RPBE//rev-vdW-DF2 predicts that ring opening of adsorbed cyclo[CCCHCHCH] to CCHCHCHC* on Rh(211) (remark: not checked against measurements) has a reaction energy (each species adsorbed separately) of -1.07 eV.

rev-vdW-DF2 predicts that the reaction of adsorbed cyclo[C(CC)CHCHCHCHCH] with adsorbed O to adsorbed cyclo[C(CC)CCHCHCHCH] and OH on Ru(10-15) (remark: not checked against measurements) has a reaction energy (each species adsorbed separately) of 0.43 eV.

r2SCAN+rVV10 gives the reaction N-H* + HfCp(OMe)3 → N-Hf(OMe)3* + CpH (HfCp(OMe)3 = (cyclopentadienyl)trimethoxohafnium) on (3 NH2 + 1 NH3) per 4 top Al atoms on AlN(0001) (1.00 nm² cell) (remark: not checked against measurements; the polar slab has an unscreened field) a reaction energy (from the separated reactants to the adsorbed products) of -0.95 eV, a reaction energy (from the separated reactants to the separated products) of -0.57 eV, a reaction energy (from the separated reactants to the separated products, with the surface annealed) of -0.71 eV and a desorption energy of the gaseous product of 0.38 eV.

rev-vdW-DF2 gives I elimination from cyclo[C(CH2CH3)(SiI)CHCHCHCH]* to give cyclo[C(CH2CH3)(Si)CHCHCHCH]* + I* on the Si-terminated (011) face of IrSi (b < a < c) (remark: not checked against measurements) a reaction energy (each species adsorbed separately) of 0.16 eV.

r2SCAN on r2SCAN+rVV10 geometries gives the reaction Si-O + HF → Si-F + H-O of one molecule with one Si-O bond in organosilicate glass (SiCOH) with 25% of its bridges as Si-CH2-Si (Si32C16O48H32 model) (mean over 3 typical bonds) (remark: the same calculation in r2SCAN+rVV10 missed its lab check on reaction energies; the glass is a bond-switching model) a reaction energy (from the free gas and the empty glass, negative if favourable) of 0.47 eV.

RPBE//r2SCAN+rVV10 predicts that the reaction SiCl3* + H* → SiCl2* + HCl(g) (elimination from an adsorbed fragment; the group's Cl leaves with the other site's H, and its Si atom bonds to that site) at the two atoms of one dimer (Ge-SiCl3 and Ge-H) on otherwise hydrogen-terminated Si(001) 2x1 surface (2.36 nm² cell) (remark: not checked against measurements) has a reaction energy (to the separated products) of 1.60 eV, a reaction energy (to the adsorbed products, before desorption) of 1.73 eV and a desorption energy of the gaseous product of -0.13 eV.

optB88-vdW//rev-vdW-DF2 gives MoF* + H* → Mo* + HF* on an Si-terminated tetragonal-phase MoSi2(112) slab (remark: this method puts whole depositions too far uphill) a reaction energy (each species adsorbed separately) of 2.13 eV.

rev-vdW-DF2 gives the CH3 + O → CH2 + OH reaction with all species adsorbed on Cu(111) (remark: not checked against measurements) a reaction energy (each species adsorbed separately) of 0.22 eV.

RPBE//rev-vdW-DF2 gives the elementary step CHNH2* + * → CHNH* + H* on W(110) (remark: not checked against measurements) a reaction energy (each species adsorbed separately) of -1.06 eV.

rev-vdW-DF2 gives the dissociation of adsorbed O2 into 2 O adatoms on Ir(111) with CH2CHCH2 preadsorbed at 1.9 nm⁻² (1.03 nm² cell) (remark: not checked against measurements) a reaction energy (each species adsorbed separately) of -2.18 eV.

optB88-vdW//rev-vdW-DF2 predicts that MoO(C2H5)Cl3* dissociation into MoOCl3* and C2H5* on Mo(110) (remark: this method puts whole depositions too far uphill) has a reaction energy (each species adsorbed separately) of -1.07 eV.

optB88-vdW//r2SCAN+rVV10 predicts that the reaction MoCl5 → MoCl4* + Cl* at a full inhibitor layer of butylphosphonic acid (bound by BuPO3H2 + OH* → PC4H10O3* + H2O; 1.4 per nm²) on amorphous WO3 with 4.1 OH/nm² (model of the native oxide on W) (1.46 nm² cell) (remark: not checked against measurements; in the adsorbed product the ligand only bridges to the surface; one patch of a glass that a learned potential made) has a reaction energy (from the separated reactants to the adsorbed products) of -0.66 eV.

RPBE//rev-vdW-DF2 gives surface decomposition of TiBr4* to TiBr3* + Br* on the Si termination of TiSi2(111) in the C54 phase (remark: this method puts whole depositions too far uphill) a reaction energy (each species adsorbed separately) of -0.25 eV.

optB88-vdW//r2SCAN+rVV10 gives the reaction O-H* + RuCpEt(CO)2 → O-Ru(C5H5)(CO)2* + C2H6 (RuCpEt(CO)2 = dicarbonyl(cyclopentadienyl)(ethyl)ruthenium) on amorphous SiO2 with 4.1 OH per nm² (1.45 nm² cell) (remark: not checked against measurements; one patch of a glass that a learned potential made; the slab has a lower form) a reaction energy (from the separated reactants to the adsorbed products) of -1.66 eV, a reaction energy (from the separated reactants to the separated products) of -1.42 eV and a desorption energy of the gaseous product of 0.24 eV.

optB88-vdW//rev-vdW-DF2 predicts that the reaction Al(CH3CH(CH2)CH3)3* → Al(CH3CH(CH2)CH3)2* + CH3CH(CH2)CH3* on Al-terminated Al3Ta(110) (remark: this method puts whole depositions too far uphill) has a reaction energy (each species adsorbed separately) of -0.27 eV.

rev-vdW-DF2 gives the reaction Ti(C2H4)Cl3* → TiCl3* + C2H4* on Al-terminated Al3Ti(110) (remark: this method puts whole depositions too far uphill) a reaction energy (each species adsorbed separately) of 0.52 eV.

optB88-vdW//r2SCAN+rVV10 gives the reaction Ru(tmm)(CO)3 → Ru(tmm)(CO)2* + CO* (Ru(tmm)(CO)3 = tricarbonyl(trimethylenemethane)ruthenium) at a full inhibitor layer of acetic acid (bound by AcOH → C2H3O2* + ½ H2; 6.8 per nm²), less one molecule per cell, on clean Co(0001) surface (1.47 nm² cell) (remark: not checked against measurements; a spectator ligand has slipped on or left its metal; other bonds change too; the inhibitors move aside, over an unknown barrier) a reaction energy (from the separated reactants to the adsorbed products) of 0.82 eV.

HSE06-D3(BJ)//r2SCAN+rVV10 with a CCSD(T) cluster correction predicts that the reaction Cl* + H* → HCl(g) (recombinative desorption) at the two atoms of one dimer (Si-Cl and Si-H) on otherwise hydrogen-terminated Si(001) 2x1 surface (2.36 nm² cell) (remark: not checked against measurements) has a reaction energy (to the separated products) of 2.99 eV.

optB88-vdW//r2SCAN+rVV10 gives the reaction MoO2Br2 → MoO2Br2(HO)* (in which the surface's Si-O bond parts, with what it took from the surface in brackets) on β-Si3N4(0001) with surface group densities of 6.0 nm⁻² (OH) and 6.0 nm⁻² (NH) (1.50 nm² cell) (remark: not checked against measurements; the slab has a lower form) a reaction energy (from the separated reactants to the adsorbed products, with the surface annealed) of -0.56 eV.

RPBE//rev-vdW-DF2 gives the decomposition of the BN adsorbate to B and N adatoms on silicon-terminated NiSi2(111) (remark: not checked against measurements) a reaction energy (each species adsorbed separately) of 1.90 eV.

ωB97M-V//r2SCAN+rVV10 predicts that the reaction MoO2Cl* → MoO2* + Cl* (further dissociation; following MoO2Cl2 → MoO2Cl* + Cl*; the grafted Mo is bonded to two O of the surface) on bare anatase TiO2(101) (1.16 nm² cell) (remark: not checked against measurements) has a reaction energy of 0.04 eV and a reaction energy (to the product, at the best site found) of -0.16 eV.

rev-vdW-DF2 gives *CH2NH2 → *CHNH2 + *H on theta-CuAl2(001) (Al-terminated) (remark: not checked against measurements) a reaction energy (each species adsorbed separately) of -0.07 eV.

RPBE//rev-vdW-DF2 gives the reaction cyclo[CCHCHCHCH]* → cyclo[CCCHCHCH]* + H* on Al-terminated γ-TiAl(110) (remark: not checked against measurements) a reaction energy (each species adsorbed separately) of -0.97 eV.

optB88-vdW//rev-vdW-DF2 predicts that the reaction Zr(N(CH3)2)4* → Zr(N(CH3)2)3* + N(CH3)2* on Si-terminated ZrSi2(021) (axes c < a < b) (remark: this method puts whole depositions too far uphill) has a reaction energy (each species adsorbed separately) of -0.90 eV.